{"formula": "Ba3NbSn2O9", "sg": "#164", "xc": "PBEsol", "mean atomic volume [Å³ per atom]": 14.5}
{"formula": "AlHF2", "sg": "#15", "xc": "r²SCAN", "mean atomic volume [Å³ per atom]": 10.2}
{"formula": "BaSrPdGa", "sg": "#160", "case": "pressurized to 2 GPa", "xc": "vdW-DF", "mean atomic volume [Å³ per atom]": 34.0}
{"formula": "Hf2TiTe6", "sg": "#164", "case": "+2% equibiaxial strain in (0001)", "xc": "rVV10", "mean atomic volume [Å³ per atom]": 31.0}
{"formula": "BaMn2NAs", "sg": "I4mm", "xc": "SevenNet-0 (machine-learned potential)", "mean atomic volume [Å³ per atom]": 17.1}
{"formula": "Rb2AlF6", "sg": "P-3m1", "xc": "LDA", "mean atomic volume [Å³ per atom]": 14.0}
{"formula": "InAl5As3Bi3", "sg": "P3m1", "xc": "PBEsol", "mean atomic volume [Å³ per atom]": 28.1}
{"formula": "Mg2HgCd3S3Te3", "sg": "#157", "xc": "vdW-DF-C09", "mean atomic volume [Å³ per atom]": 28.6}